{"formula": "Ti(TeO₃)₂", "sg": "P2₁/c", "case": "conduction electrons", "xc": "HSE06+SOC", "Seebeck coefficient at 900 K (doping 1e+18 per cm³) [μV/K]": -721, "Seebeck coefficient at 900 K (doping 1e+19 per cm³) [μV/K]": -524, "Seebeck coefficient at 900 K (doping 1e+20 per cm³) [μV/K]": -331, "Seebeck coefficient at 900 K (doping 1e+21 per cm³) [μV/K]": -164}
{"formula": "AgAl₅Te₈", "sg": "P-42m", "case": "p-type transport", "xc": "HSE06+SOC", "Seebeck coefficient at 900 K (doping 1e+18 per cm³) [μV/K]": 726, "Seebeck coefficient at 900 K (doping 1e+19 per cm³) [μV/K]": 528, "Seebeck coefficient at 900 K (doping 1e+20 per cm³) [μV/K]": 330, "Seebeck coefficient at 900 K (doping 1e+21 per cm³) [μV/K]": 132}
{"formula": "Ag₂SnTe₂S", "sg": "Cmc2₁", "case": "p-type transport", "xc": "r2SCAN+SOC", "remark": "The undoped crystal's own electrons and holes change the coefficient by 10 μV/K or more up to 10¹⁹ per cm³ at 300 K, up to 10²⁰ at 600 K and up to 10²⁰ at 900 K, and the second set's often at heavier doping and lower temperature too. Those values, of which some even have their sign reversed, hang on the gap, and on giving electrons and holes the same relaxation time. r2SCAN usually makes a gap too narrow. HSE06 gives these bands a gap of 0.52 eV", "Seebeck coefficient at 900 K (doping 1e+18 per cm³) [μV/K]": -84, "Seebeck coefficient at 900 K (doping 1e+19 per cm³) [μV/K]": -50, "Seebeck coefficient at 900 K (doping 1e+20 per cm³) [μV/K]": 197, "Seebeck coefficient at 900 K (doping 1e+21 per cm³) [μV/K]": 116}
{"formula": "AgZnPS₄", "sg": "Pna2₁", "case": "conduction electrons", "xc": "HSE06+SOC", "Seebeck coefficient at 900 K (doping 1e+18 per cm³) [μV/K]": -726, "Seebeck coefficient at 900 K (doping 1e+19 per cm³) [μV/K]": -528, "Seebeck coefficient at 900 K (doping 1e+20 per cm³) [μV/K]": -331, "Seebeck coefficient at 900 K (doping 1e+21 per cm³) [μV/K]": -144}